Simulation summary

[HSE06] lutetium yttrium fluoride LuYF6 (#174): formation enthalpy = -4.27 eV atom⁻¹
[r2SCAN+D4] PtICl (Pc): average volume per atom = 27.5 Å³/atom
[PBE] YTaOs2 intermetallic (#225): total magnetic moment per atom = 0.00 μ_B/atom
[r2SCAN] lanthanum nickel germanide LaNi2Ge2 (#129): mass per unit volume = 7.81 g/cm^3, cohesive energy of the solid = 4.90 eV atom⁻¹, electronic density of states at the Fermi level N(EF) = 0.649 per eV per atom
[r2SCANh] LiAgIn2S4 (I-4): theoretical minimum direct band gap = 2.40 eV, mass per unit volume = 4.15 g/cm^3, decomposition energy (negative if stable) = 0 meV atom⁻¹
[r2SCAN0] RbNbF6 (R-3): average volume per atom = 16.1 Å³/atom
[r2SCAN+U] magnesium iron fluoride MgFe2F6 (#12): site magnetic moment (max.) = 3.48 Bohr magnetons, Js = 0.44 T, energy of the lowest non-ferromagnetic order relative to the ferromagnetic state = -9 meV per magnetic atom
[r2SCAN] LuCuGe (P63mc), no spin: mass per unit volume = 9.76 g/cm^3, cohesive energy of the solid = 4.74 eV atom⁻¹, electronic density of states at the Fermi level N(EF) = 0.116 per eV per atom
[r2SCAN] barium zinc germanide BaZnGe (#194): mass per unit volume = 5.52 g/cm^3, decomposition energy (negative if stable) = -51 meV atom⁻¹, cohesive energy of the solid = 3.05 eV atom⁻¹, electronic density of states at the Fermi level N(EF) = 0.18 per eV per atom
[r2SCAN+U] vanadium fluoride V2F9 (#1): mass per unit volume = 3.20 g/cm^3, decomposition energy (negative if stable) = 29 meV atom⁻¹
[HSEsol] ZrIBr2 (#12): total magnetic moment per atom = 0.00 μ_B/atom
[r2SCAN+rVV10] cesium ruthenium oxide CsRuO3 (#187): average volume per atom = 17.2 Å³/atom
[r2SCAN] Bi2ThO4Cl2 (#139): average volume per atom = 17.6 Å³/atom
[PBE] potassium iron fluoride K2FeF6 (#139): total magnetic moment per atom = 0.44 μ_B/atom
[HSE06] Sr2CrVO6 (Fm-3m): theoretical band gap Eg = 1.95 eV
[r2SCAN+rVV10] thallium scandium oxide TlScO2 (#166), spin polarisation off: average volume per atom = 14.4 Å³/atom